First-principles data

Task: estimate the r2SCAN+rVV10 result for a neutral Ge atom on Si's site in hydrogen-covered silicon (001)-2×1 surface with its in-plane lattice parameter changed by +1.5% (slab model with a 2.44 nm² lateral cell).
Answer: mean length of the Ge atom's bonds to the host (in the sixth atomic layer) 2.40 Å and mean length of the Ge atom's bonds to the host (in the ninth atomic layer) 2.40 Å